Relaxed structures from a DFT study of NO adsorbed on hydroxylated monoclinic HfO2(-111), with 2.3 terminal OH, 2.3 bridging OH and 2.3 H2O per nm²

They can include metastable forms and reference structures, such as a clean host or a free molecule. Learned potentials proposed many of the starting structures, and made any amorphous part.

A slab (H24Hf36NO85, net moment 1 μB), relaxed in r2SCAN+rVV10 with the first 54 atoms held:
146
Lattice="11.8704 0 0 -4.9449 11.0328 0 0 0 28" pbc="T T F"
H 5.781 0.335 5.001
H 0.175 4.016 5.002
H 6.436 7.677 5
H 2.74 1.61 5.149
H 3.403 8.965 5.148
O 3.085 2.509 5.249
H 2.27 3.106 5.204
H 9.008 5.277 5.155
O -2.521 6.178 5.25
H 8.532 6.772 5.204
O 3.746 9.864 5.249
H 2.93 10.46 5.204
O 6.57 0.337 5.549
O 0.965 4.016 5.55
O 7.226 7.679 5.548
H 7.351 2.435 5.778
H 1.745 6.111 5.779
H -3.86 9.795 5.774
O 7.866 3.129 6.224
O 2.26 6.805 6.224
O -3.345 10.486 6.223
O 10.631 0.476 6.784
O 5.026 4.154 6.785
O -0.58 7.831 6.784
O 4.208 0.469 6.934
O -1.397 4.146 6.936
O 4.867 7.824 6.936
Hf 9.511 2.274 7.338
Hf 3.906 5.952 7.338
Hf -1.699 9.63 7.337
Hf 3.778 2.548 7.42
Hf -1.828 6.225 7.42
Hf 4.438 9.903 7.42
O 8.237 0.675 7.487
O 2.632 4.353 7.487
O -2.974 8.031 7.483
Hf 6.253 0.118 7.598
O 1.75 1.951 7.561
Hf 0.649 3.796 7.598
O 8.016 5.628 7.565
Hf 6.913 7.473 7.598
O 2.41 9.307 7.561
Hf 0.501 0.396 7.899
Hf 6.766 4.074 7.9
Hf 1.161 7.751 7.899
O 5.815 2.093 8.199
O 0.21 5.771 8.199
O 6.476 9.449 8.198
O -0.583 2.231 8.48
O 5.682 5.909 8.48
O 0.077 9.586 8.479
O 8.479 3.11 8.806
O 2.873 6.789 8.806
O -2.731 10.466 8.805
O 3.738 2.849 9.459
O -1.865 6.528 9.46
O 4.398 10.199 9.459
O 6.618 0.16 9.837
O 1.015 3.84 9.84
O 7.278 7.517 9.841
O 0.205 0.291 10.021
O 6.469 3.971 10.023
O 0.865 7.647 10.021
Hf 5.461 1.994 10.359
Hf -0.143 5.673 10.36
Hf 6.123 9.348 10.36
O 4.204 0.413 10.603
Hf -0.264 2.292 10.617
O -1.398 4.091 10.603
Hf 6.001 5.972 10.632
O 4.867 7.768 10.611
Hf 0.394 9.647 10.615
O 9.648 1.682 10.812
Hf 8.51 3.486 10.807
O 4.041 5.362 10.819
Hf 2.907 7.162 10.812
O -1.565 9.038 10.814
Hf -2.702 10.838 10.81
Hf 8.393 0.102 11.035
Hf 2.788 3.778 11.039
Hf -2.818 7.455 11.04
O 1.772 1.803 11.394
O 8.042 5.483 11.391
O 2.428 9.159 11.396
O 7.232 1.938 11.568
O 1.63 5.619 11.575
O -3.981 9.291 11.577
O 4.511 2.923 11.939
O -1.092 6.601 11.942
O 5.175 10.279 11.94
O -0.246 2.644 12.629
O 6.022 6.315 12.646
O 0.408 9.999 12.629
O 8.838 3.538 12.938
O -2.378 10.896 12.943
O 3.236 7.232 12.961
O 8.036 0.005 13.177
O 2.426 3.671 13.186
O -3.171 7.355 13.191
Hf 1.483 1.701 13.521
Hf 7.749 5.372 13.519
Hf 2.128 9.062 13.518
Hf 7.594 1.965 13.798
Hf 1.996 5.643 13.801
Hf -3.616 9.319 13.807
O 0.235 0.141 13.853
O 5.609 1.407 13.902
O 6.505 3.808 13.858
O 0.01 5.09 13.909
O 0.896 7.496 13.858
O 6.262 8.768 13.937
Hf 4.471 3.222 13.971
Hf -1.133 6.901 13.976
Hf 5.135 10.598 13.967
Hf -1.269 3.504 14.095
Hf 4.99 7.179 14.136
Hf -0.616 10.857 14.098
O 9.639 1.624 14.481
O 4.037 5.275 14.461
O -1.573 8.976 14.482
O 3.221 1.623 14.638
O -2.376 5.299 14.632
O 3.864 9.029 14.638
O 0.385 2.649 15.198
O 6.695 6.293 15.188
O 1.041 10.012 15.199
H 0.902 3.345 15.639
H 1.558 10.72 15.624
H 7.201 6.981 15.651
O 7.269 1.686 15.845
O 1.675 5.406 15.849
O -3.932 9.107 15.86
H 5.967 2.627 16.196
O 5.17 3.244 16.154
H 5.546 4.133 16.235
H 0.371 6.33 16.196
O -0.442 6.928 16.156
H 6.645 10.031 16.197
O 5.824 10.621 16.156
H 11.104 0.49 16.256
H -0.094 7.826 16.256
H 8.063 1.686 16.386
H 2.47 5.42 16.389
H -3.137 9.114 16.4
N 4.412 7.556 16.487
O 4.876 8.064 17.402

A slab (H24Hf36NO85, net moment 1 μB), relaxed in r2SCAN+rVV10 with the first 54 atoms held:
146
Lattice="11.8704 0 0 -4.9449 11.0328 0 0 0 28" pbc="T T F"
H 5.781 0.335 5.001
H 0.175 4.016 5.002
H 6.436 7.677 5
H 2.74 1.61 5.149
H 3.403 8.965 5.148
O 3.085 2.509 5.249
H 2.27 3.106 5.204
H 9.008 5.277 5.155
O -2.521 6.178 5.25
H 8.532 6.772 5.204
O 3.746 9.864 5.249
H 2.93 10.46 5.204
O 6.57 0.337 5.549
O 0.965 4.016 5.55
O 7.226 7.679 5.548
H 7.351 2.435 5.778
H 1.745 6.111 5.779
H -3.86 9.795 5.774
O 7.866 3.129 6.224
O 2.26 6.805 6.224
O -3.345 10.486 6.223
O 10.631 0.476 6.784
O 5.026 4.154 6.785
O -0.58 7.831 6.784
O 4.208 0.469 6.934
O -1.397 4.146 6.936
O 4.867 7.824 6.936
Hf 9.511 2.274 7.338
Hf 3.906 5.952 7.338
Hf -1.699 9.63 7.337
Hf 3.778 2.548 7.42
Hf -1.828 6.225 7.42
Hf 4.438 9.903 7.42
O 8.237 0.675 7.487
O 2.632 4.353 7.487
O -2.974 8.031 7.483
Hf 6.253 0.118 7.598
O 1.75 1.951 7.561
Hf 0.649 3.796 7.598
O 8.016 5.628 7.565
Hf 6.913 7.473 7.598
O 2.41 9.307 7.561
Hf 0.501 0.396 7.899
Hf 6.766 4.074 7.9
Hf 1.161 7.751 7.899
O 5.815 2.093 8.199
O 0.21 5.771 8.199
O 6.476 9.449 8.198
O -0.583 2.231 8.48
O 5.682 5.909 8.48
O 0.077 9.586 8.479
O 8.479 3.11 8.806
O 2.873 6.789 8.806
O -2.731 10.466 8.805
O 3.74 2.849 9.46
O -1.867 6.522 9.459
O 4.398 10.204 9.459
O 6.62 0.162 9.84
O 1.013 3.84 9.841
O 7.278 7.516 9.837
O 0.204 0.293 10.023
O 6.47 3.969 10.021
O 0.864 7.646 10.021
Hf 5.462 1.995 10.361
Hf -0.143 5.67 10.36
Hf 6.122 9.35 10.359
O 4.207 0.413 10.603
Hf -0.264 2.294 10.631
O -1.399 4.091 10.611
Hf 5.999 5.969 10.615
O 4.865 7.768 10.604
Hf 0.396 9.647 10.617
O 9.647 1.683 10.819
Hf 8.512 3.485 10.812
O 4.04 5.36 10.813
Hf 2.903 7.161 10.81
O -1.563 9.037 10.811
Hf -2.701 10.841 10.807
Hf 8.393 0.101 11.039
Hf 2.787 3.777 11.04
Hf -2.818 7.457 11.035
O 1.776 1.805 11.391
O 8.033 5.481 11.396
O 2.432 9.158 11.395
O 7.236 1.941 11.575
O 1.625 5.613 11.577
O -3.978 9.293 11.568
O 4.513 2.924 11.942
O -1.09 6.603 11.94
O 5.171 10.278 11.939
O -0.243 2.636 12.646
O 6.013 6.32 12.629
O 0.414 9.998 12.629
O 3.227 7.217 12.943
O -2.372 10.893 12.937
O 8.841 3.554 12.96
O 2.434 3.676 13.191
O -3.174 7.359 13.177
O 3.086 11.026 13.186
Hf 1.484 1.694 13.519
Hf 7.733 5.383 13.518
Hf 2.143 9.055 13.522
Hf 7.601 1.965 13.801
Hf 1.989 5.641 13.807
Hf -3.616 9.32 13.798
O 0.24 0.13 13.859
O 5.615 1.412 13.909
O 6.501 3.818 13.86
O -0.004 5.09 13.934
O 0.896 7.495 13.855
O 6.269 8.762 13.901
Hf 4.472 3.223 13.976
Hf -1.13 6.919 13.967
Hf 5.131 10.576 13.971
Hf -1.274 3.501 14.135
Hf 4.989 7.179 14.099
Hf -0.609 10.859 14.095
O 9.642 1.597 14.461
O 4.031 5.297 14.483
O -1.571 8.978 14.481
O 3.23 1.621 14.631
O 9.469 5.351 14.638
O 3.881 8.978 14.638
O 0.43 2.616 15.187
O 6.647 6.335 15.199
O 1.045 10.005 15.198
H 0.936 3.306 15.649
H 7.164 7.044 15.623
H 1.562 10.701 15.638
O 7.279 1.724 15.849
O -3.942 9.039 15.845
O 1.67 5.421 15.859
H 11.15 0.452 16.238
H 5.974 2.647 16.197
O 5.161 3.245 16.157
H 0.376 6.348 16.197
O -0.444 6.94 16.157
H 6.626 9.979 16.197
O 5.829 10.596 16.155
H 5.509 4.143 16.261
H -0.105 7.841 16.258
H 8.073 1.737 16.39
H 2.464 5.428 16.401
H -3.148 9.037 16.387
N 10.02 3.874 16.486
O -1.383 4.378 17.401

A slab (H24Hf36NO85, net moment 1 μB), relaxed in r2SCAN+rVV10 with the first 54 atoms held:
146
Lattice="11.8704 0 0 -4.9449 11.0328 0 0 0 28" pbc="T T F"
H 5.781 0.335 5.001
H 0.175 4.016 5.002
H 6.436 7.677 5
H 2.74 1.61 5.149
H 3.403 8.965 5.148
O 3.085 2.509 5.249
H 2.27 3.106 5.204
H 9.008 5.277 5.155
O -2.521 6.178 5.25
H 8.532 6.772 5.204
O 3.746 9.864 5.249
H 2.93 10.46 5.204
O 6.57 0.337 5.549
O 0.965 4.016 5.55
O 7.226 7.679 5.548
H 7.351 2.435 5.778
H 1.745 6.111 5.779
H -3.86 9.795 5.774
O 7.866 3.129 6.224
O 2.26 6.805 6.224
O -3.345 10.486 6.223
O 10.631 0.476 6.784
O 5.026 4.154 6.785
O -0.58 7.831 6.784
O 4.208 0.469 6.934
O -1.397 4.146 6.936
O 4.867 7.824 6.936
Hf 9.511 2.274 7.338
Hf 3.906 5.952 7.338
Hf -1.699 9.63 7.337
Hf 3.778 2.548 7.42
Hf -1.828 6.225 7.42
Hf 4.438 9.903 7.42
O 8.237 0.675 7.487
O 2.632 4.353 7.487
O -2.974 8.031 7.483
Hf 6.253 0.118 7.598
O 1.75 1.951 7.561
Hf 0.649 3.796 7.598
O 8.016 5.628 7.565
Hf 6.913 7.473 7.598
O 2.41 9.307 7.561
Hf 0.501 0.396 7.899
Hf 6.766 4.074 7.9
Hf 1.161 7.751 7.899
O 5.815 2.093 8.199
O 0.21 5.771 8.199
O 6.476 9.449 8.198
O -0.583 2.231 8.48
O 5.682 5.909 8.48
O 0.077 9.586 8.479
O 8.479 3.11 8.806
O 2.873 6.789 8.806
O -2.731 10.466 8.805
O 3.737 2.848 9.459
O -1.865 6.527 9.46
O 4.398 10.198 9.459
O 6.617 0.161 9.837
O 1.014 3.84 9.84
O 7.278 7.517 9.841
O 0.205 0.291 10.021
O 6.469 3.971 10.023
O 0.865 7.647 10.021
Hf 5.461 1.995 10.359
Hf -0.143 5.673 10.361
Hf 6.122 9.348 10.36
O 4.205 0.414 10.605
Hf -0.264 2.292 10.617
O -1.398 4.091 10.605
Hf 6.001 5.971 10.632
O 4.867 7.769 10.614
Hf 0.393 9.647 10.614
O 9.647 1.683 10.81
Hf 8.509 3.486 10.808
O 4.04 5.361 10.817
Hf 2.907 7.162 10.812
O -1.565 9.038 10.813
Hf -2.702 10.839 10.81
Hf 8.393 0.103 11.035
Hf 2.788 3.778 11.04
Hf -2.818 7.455 11.04
O 1.771 1.802 11.396
O 8.041 5.483 11.391
O 2.428 9.159 11.395
O 7.232 1.938 11.569
O 1.631 5.619 11.576
O -3.98 9.292 11.576
O 4.512 2.925 11.94
O -1.09 6.603 11.942
O 5.176 10.286 11.939
O -0.248 2.639 12.63
O 6.017 6.306 12.646
O 0.406 9.996 12.629
O 8.837 3.537 12.938
O -2.381 10.895 12.944
O 3.237 7.232 12.96
O 8.035 0.004 13.177
O 2.426 3.671 13.187
O -3.171 7.354 13.189
Hf 1.482 1.7 13.524
Hf 7.747 5.372 13.52
Hf 2.125 9.061 13.515
Hf 7.593 1.965 13.799
Hf 1.996 5.643 13.801
Hf -3.619 9.317 13.806
O 0.236 0.14 13.87
O 5.607 1.407 13.901
O 6.505 3.807 13.864
O 0.01 5.09 13.907
O 0.896 7.496 13.862
O 6.258 8.769 13.919
Hf 4.471 3.222 13.972
Hf -1.135 6.9 13.975
Hf 5.134 10.597 13.967
Hf -1.269 3.503 14.095
Hf 4.992 7.182 14.136
Hf -0.618 10.856 14.098
O 9.638 1.623 14.482
O 4.034 5.277 14.465
O -1.575 8.976 14.483
O 3.221 1.623 14.638
O -2.375 5.298 14.631
O 3.86 9.028 14.639
O 0.385 2.652 15.198
O 6.697 6.302 15.184
O 1.041 10.013 15.199
H 0.9 3.351 15.638
H 7.192 7.004 15.641
H 1.557 10.724 15.622
O 7.267 1.685 15.845
O 1.672 5.406 15.85
O -3.942 9.059 15.853
H 5.965 2.627 16.198
O 5.167 3.242 16.157
H 5.54 4.131 16.24
H 0.366 6.329 16.2
O -0.447 6.926 16.158
H 6.614 9.989 16.203
O 5.809 10.596 16.162
H 11.112 0.455 16.273
H -0.103 7.824 16.26
H 8.06 1.685 16.388
H 2.46 5.396 16.4
H -3.148 9.062 16.394
N 4.576 7.66 16.49
O 3.814 7.533 17.336

A slab (H24Hf36NO85, net moment 1 μB), relaxed in r2SCAN+rVV10 with the first 54 atoms held:
146
Lattice="11.8704 0 0 -4.9449 11.0328 0 0 0 28" pbc="T T F"
H 5.781 0.335 5.001
H 0.175 4.016 5.002
H 6.436 7.677 5
H 2.74 1.61 5.149
H 3.403 8.965 5.148
O 3.085 2.509 5.249
H 2.27 3.106 5.204
H 9.008 5.277 5.155
O -2.521 6.178 5.25
H 8.532 6.772 5.204
O 3.746 9.864 5.249
H 2.93 10.46 5.204
O 6.57 0.337 5.549
O 0.965 4.016 5.55
O 7.226 7.679 5.548
H 7.351 2.435 5.778
H 1.745 6.111 5.779
H -3.86 9.795 5.774
O 7.866 3.129 6.224
O 2.26 6.805 6.224
O -3.345 10.486 6.223
O 10.631 0.476 6.784
O 5.026 4.154 6.785
O -0.58 7.831 6.784
O 4.208 0.469 6.934
O -1.397 4.146 6.936
O 4.867 7.824 6.936
Hf 9.511 2.274 7.338
Hf 3.906 5.952 7.338
Hf -1.699 9.63 7.337
Hf 3.778 2.548 7.42
Hf -1.828 6.225 7.42
Hf 4.438 9.903 7.42
O 8.237 0.675 7.487
O 2.632 4.353 7.487
O -2.974 8.031 7.483
Hf 6.253 0.118 7.598
O 1.75 1.951 7.561
Hf 0.649 3.796 7.598
O 8.016 5.628 7.565
Hf 6.913 7.473 7.598
O 2.41 9.307 7.561
Hf 0.501 0.396 7.899
Hf 6.766 4.074 7.9
Hf 1.161 7.751 7.899
O 5.815 2.093 8.199
O 0.21 5.771 8.199
O 6.476 9.449 8.198
O -0.583 2.231 8.48
O 5.682 5.909 8.48
O 0.077 9.586 8.479
O 8.479 3.11 8.806
O 2.873 6.789 8.806
O -2.731 10.466 8.805
O 3.739 2.846 9.46
O -1.867 6.527 9.46
O 4.399 10.203 9.46
O 6.618 0.162 9.84
O 1.014 3.839 9.838
O 7.279 7.516 9.839
O 0.205 0.292 10.022
O 6.471 3.97 10.022
O 0.864 7.649 10.022
Hf 5.462 1.993 10.361
Hf -0.144 5.673 10.36
Hf 6.122 9.35 10.36
O 4.206 0.414 10.607
Hf -0.265 2.292 10.616
O -1.4 4.092 10.604
Hf 6.001 5.97 10.618
O 4.867 7.769 10.606
Hf 0.395 9.649 10.626
O 9.646 1.683 10.814
Hf 8.509 3.484 10.81
O 4.042 5.361 10.812
Hf 2.904 7.163 10.808
O -1.564 9.038 10.815
Hf -2.699 10.838 10.811
Hf 8.393 0.101 11.039
Hf 2.788 3.78 11.037
Hf -2.817 7.456 11.041
O 1.771 1.803 11.396
O 8.037 5.481 11.398
O 2.432 9.161 11.394
O 7.231 1.937 11.576
O 1.627 5.617 11.57
O -3.976 9.293 11.575
O 4.516 2.927 11.941
O -1.093 6.603 11.942
O 5.175 10.28 11.94
O -0.25 2.645 12.628
O 6.019 6.318 12.631
O 0.409 9.997 12.641
O 8.832 3.542 12.943
O 3.232 7.216 12.94
O -2.37 10.898 12.951
O 8.04 -0.001 13.189
O 2.431 3.682 13.181
O -3.174 7.353 13.192
Hf 1.477 1.703 13.519
Hf 7.747 5.377 13.526
Hf 2.144 9.053 13.52
Hf 7.595 1.964 13.806
Hf 1.99 5.644 13.8
Hf -3.611 9.322 13.805
O 0.237 0.141 13.861
O 5.606 1.411 13.921
O 6.504 3.816 13.87
O 0.004 5.089 13.905
O 0.899 7.491 13.863
O 6.273 8.768 13.906
Hf 4.47 3.23 13.972
Hf -1.134 6.901 13.975
Hf 5.133 10.579 13.974
Hf -1.273 3.501 14.097
Hf 4.996 7.179 14.097
Hf -0.612 10.857 14.124
O 9.638 1.622 14.482
O 4.034 5.299 14.483
O -1.568 8.967 14.483
O 3.213 1.646 14.623
O 9.488 5.301 14.638
O 3.888 8.977 14.632
O 0.386 2.656 15.197
O 6.651 6.332 15.2
O 1.086 9.991 15.186
H 0.901 3.364 15.625
H 7.167 7.031 15.638
H 1.596 10.693 15.626
O 1.664 5.371 15.847
O 7.271 1.702 15.854
O -3.942 9.086 15.852
H 5.963 2.635 16.201
O 5.154 3.236 16.162
H 0.364 6.305 16.199
O -0.436 6.92 16.159
H -0.062 7.809 16.239
H 6.627 10.004 16.198
O 5.815 10.605 16.157
H 11.109 0.469 16.256
H 5.506 4.131 16.27
H 8.066 1.705 16.396
H 2.458 5.37 16.39
H -3.158 9.085 16.411
O 4.026 0.097 16.747
N -1.589 10.561 17.484

A slab (H24Hf36NO85, net moment 1 μB), relaxed in r2SCAN+rVV10 with the first 54 atoms held:
146
Lattice="11.8704 0 0 -4.9449 11.0328 0 0 0 28" pbc="T T F"
H 5.781 0.335 5.001
H 0.175 4.016 5.002
H 6.436 7.677 5
H 2.74 1.61 5.149
H 3.403 8.965 5.148
O 3.085 2.509 5.249
H 2.27 3.106 5.204
H 9.008 5.277 5.155
O -2.521 6.178 5.25
H 8.532 6.772 5.204
O 3.746 9.864 5.249
H 2.93 10.46 5.204
O 6.57 0.337 5.549
O 0.965 4.016 5.55
O 7.226 7.679 5.548
H 7.351 2.435 5.778
H 1.745 6.111 5.779
H -3.86 9.795 5.774
O 7.866 3.129 6.224
O 2.26 6.805 6.224
O -3.345 10.486 6.223
O 10.631 0.476 6.784
O 5.026 4.154 6.785
O -0.58 7.831 6.784
O 4.208 0.469 6.934
O -1.397 4.146 6.936
O 4.867 7.824 6.936
Hf 9.511 2.274 7.338
Hf 3.906 5.952 7.338
Hf -1.699 9.63 7.337
Hf 3.778 2.548 7.42
Hf -1.828 6.225 7.42
Hf 4.438 9.903 7.42
O 8.237 0.675 7.487
O 2.632 4.353 7.487
O -2.974 8.031 7.483
Hf 6.253 0.118 7.598
O 1.75 1.951 7.561
Hf 0.649 3.796 7.598
O 8.016 5.628 7.565
Hf 6.913 7.473 7.598
O 2.41 9.307 7.561
Hf 0.501 0.396 7.899
Hf 6.766 4.074 7.9
Hf 1.161 7.751 7.899
O 5.815 2.093 8.199
O 0.21 5.771 8.199
O 6.476 9.449 8.198
O -0.583 2.231 8.48
O 5.682 5.909 8.48
O 0.077 9.586 8.479
O 8.479 3.11 8.806
O 2.873 6.789 8.806
O -2.731 10.466 8.805
O 3.738 2.844 9.459
O -1.867 6.528 9.459
O 4.401 10.205 9.46
O 6.618 0.162 9.84
O 1.013 3.838 9.837
O 7.28 7.518 9.84
O 0.205 0.292 10.021
O 6.47 3.969 10.021
O 0.864 7.649 10.023
Hf 5.463 1.993 10.36
Hf -0.144 5.672 10.359
Hf 6.122 9.351 10.36
O 4.206 0.413 10.611
Hf -0.266 2.292 10.615
O -1.401 4.091 10.603
Hf 6.001 5.97 10.617
O 4.867 7.769 10.603
Hf 0.396 9.649 10.631
O 9.646 1.683 10.814
Hf 8.508 3.483 10.81
O 4.042 5.36 10.811
Hf 2.904 7.164 10.808
O -1.564 9.039 10.819
Hf -2.698 10.84 10.812
Hf 8.392 0.1 11.04
Hf 2.788 3.78 11.035
Hf -2.817 7.456 11.039
O 1.768 1.804 11.395
O 8.037 5.48 11.395
O 2.437 9.161 11.39
O 7.23 1.936 11.576
O 1.627 5.616 11.568
O -3.975 9.297 11.575
O 4.515 2.925 11.94
O -1.094 6.601 11.939
O 5.174 10.279 11.942
O -0.252 2.644 12.629
O 6.02 6.322 12.629
O 0.418 9.993 12.646
O 8.832 3.541 12.943
O 3.234 7.216 12.938
O -2.369 10.91 12.96
O 8.039 0 13.191
O 2.431 3.683 13.177
O -3.179 7.349 13.186
Hf 1.468 1.707 13.518
Hf 7.748 5.379 13.522
Hf 2.144 9.05 13.519
Hf 7.594 1.964 13.807
Hf 1.989 5.644 13.798
Hf -3.609 9.321 13.801
O 0.236 0.141 13.859
O 5.601 1.413 13.934
O 6.501 3.819 13.853
O 0.004 5.085 13.903
O 0.9 7.486 13.857
O 6.276 8.768 13.909
Hf 4.475 3.243 13.967
Hf -1.134 6.9 13.971
Hf 5.132 10.579 13.976
Hf -1.276 3.502 14.099
Hf 4.997 7.182 14.095
Hf -0.614 10.858 14.136
O 9.637 1.621 14.482
O 4.035 5.302 14.48
O -1.568 8.953 14.459
O 3.204 1.674 14.638
O 9.487 5.301 14.638
O 3.89 8.977 14.632
O 0.382 2.657 15.199
O 6.65 6.327 15.198
O 1.09 9.971 15.187
H 0.899 3.365 15.625
H 7.167 7.024 15.639
H 1.596 10.659 15.652
O 1.666 5.369 15.845
O -3.931 9.082 15.849
O 7.276 1.748 15.859
H 5.983 2.676 16.197
O 5.164 3.268 16.156
H 0.364 6.312 16.197
O -0.434 6.927 16.154
H -0.06 7.816 16.233
H 6.635 10.006 16.196
O 5.822 10.604 16.157
H 11.113 0.469 16.26
H 5.502 4.169 16.252
H 8.07 1.755 16.401
H 2.46 5.367 16.387
H -3.139 9.099 16.392
N 3.741 0.191 16.484
O 4.197 0.698 17.404

A slab (H24Hf36NO85, net moment 1 μB), relaxed in r2SCAN+rVV10 with the first 54 atoms held:
146
Lattice="11.8704 0 0 -4.9449 11.0328 0 0 0 28" pbc="T T F"
H 5.781 0.335 5.001
H 0.175 4.016 5.002
H 6.436 7.677 5
H 2.74 1.61 5.149
H 3.403 8.965 5.148
O 3.085 2.509 5.249
H 2.27 3.106 5.204
H 9.008 5.277 5.155
O -2.521 6.178 5.25
H 8.532 6.772 5.204
O 3.746 9.864 5.249
H 2.93 10.46 5.204
O 6.57 0.337 5.549
O 0.965 4.016 5.55
O 7.226 7.679 5.548
H 7.351 2.435 5.778
H 1.745 6.111 5.779
H -3.86 9.795 5.774
O 7.866 3.129 6.224
O 2.26 6.805 6.224
O -3.345 10.486 6.223
O 10.631 0.476 6.784
O 5.026 4.154 6.785
O -0.58 7.831 6.784
O 4.208 0.469 6.934
O -1.397 4.146 6.936
O 4.867 7.824 6.936
Hf 9.511 2.274 7.338
Hf 3.906 5.952 7.338
Hf -1.699 9.63 7.337
Hf 3.778 2.548 7.42
Hf -1.828 6.225 7.42
Hf 4.438 9.903 7.42
O 8.237 0.675 7.487
O 2.632 4.353 7.487
O -2.974 8.031 7.483
Hf 6.253 0.118 7.598
O 1.75 1.951 7.561
Hf 0.649 3.796 7.598
O 8.016 5.628 7.565
Hf 6.913 7.473 7.598
O 2.41 9.307 7.561
Hf 0.501 0.396 7.899
Hf 6.766 4.074 7.9
Hf 1.161 7.751 7.899
O 5.815 2.093 8.199
O 0.21 5.771 8.199
O 6.476 9.449 8.198
O -0.583 2.231 8.48
O 5.682 5.909 8.48
O 0.077 9.586 8.479
O 8.479 3.11 8.806
O 2.873 6.789 8.806
O -2.731 10.466 8.805
O 3.737 2.845 9.46
O -1.867 6.525 9.462
O 4.399 10.2 9.46
O 6.618 0.16 9.839
O 1.013 3.839 9.84
O 7.279 7.516 9.84
O 0.205 0.291 10.022
O 6.471 3.971 10.022
O 0.865 7.647 10.022
Hf 5.46 1.994 10.361
Hf -0.145 5.673 10.364
Hf 6.123 9.348 10.361
O 4.206 0.413 10.612
Hf -0.264 2.291 10.618
O -1.399 4.092 10.61
Hf 6.001 5.97 10.619
O 4.866 7.769 10.608
Hf 0.395 9.646 10.618
O 9.646 1.683 10.811
Hf 8.51 3.485 10.809
O 4.041 5.361 10.811
Hf 2.904 7.161 10.81
O -1.565 9.039 10.809
Hf -2.702 10.838 10.811
Hf 8.394 0.1 11.038
Hf 2.788 3.779 11.04
Hf -2.816 7.457 11.044
O 1.772 1.803 11.399
O 8.036 5.483 11.4
O 2.431 9.159 11.397
O 7.232 1.937 11.571
O 1.627 5.615 11.576
O -3.978 9.291 11.575
O 4.516 2.932 11.94
O -1.087 6.613 11.946
O 5.175 10.281 11.941
O -0.25 2.636 12.629
O 6.015 6.318 12.633
O 0.406 9.982 12.634
O 8.83 3.538 12.94
O 3.225 7.218 12.944
O -2.377 10.892 12.945
O 2.433 3.673 13.188
O -3.172 7.354 13.196
O 3.092 11.03 13.184
Hf 1.479 1.699 13.528
Hf 7.745 5.376 13.527
Hf 2.141 9.054 13.524
Hf 7.593 1.964 13.797
Hf 1.988 5.639 13.807
Hf -3.616 9.32 13.809
O 0.236 0.139 13.868
O 5.603 1.412 13.891
O 6.502 3.815 13.875
O 0 5.089 13.891
O 0.905 7.494 13.911
O 6.268 8.767 13.909
Hf 4.468 3.222 13.975
Hf -1.132 6.903 13.987
Hf 5.13 10.58 13.975
Hf -1.273 3.499 14.095
Hf 4.991 7.176 14.1
Hf -0.613 10.852 14.1
O 9.634 1.62 14.481
O 4.03 5.299 14.486
O -1.569 8.974 14.494
O 3.222 1.622 14.636
O 9.485 5.296 14.631
O 3.882 8.982 14.632
O 0.386 2.66 15.193
O 6.65 6.332 15.199
O 1.074 10.046 15.191
H 0.901 3.372 15.619
H 7.164 7.033 15.638
H 1.575 10.783 15.592
O 7.255 1.662 15.84
O 1.646 5.292 15.841
O -3.945 9.066 15.855
H 5.952 2.615 16.201
O 5.153 3.228 16.16
H 0.308 6.189 16.198
O -0.49 6.805 16.172
H 6.617 9.993 16.204
O 5.809 10.596 16.16
H 11.106 0.458 16.27
H 5.517 4.118 16.27
H 8.045 1.652 16.388
H 2.432 5.308 16.395
H -0.123 7.667 16.419
H -3.154 9.068 16.402
O 2.718 8.139 17.259
N 1.687 8.612 17.434
